Computed values

Calculations on C_i in α-aluminum fluoride in R-3c, No. 167 with r2SCAN with HSE06 band edges (remark: a lower state may be missing; the guest may have taken a host atom's site; an unsure finite-size correction; the host's gap may be too narrow) yield a transition level (+4/+2) above E_v of 2.52 eV and a transition level (+4/+2) below E_c of 7.99 eV.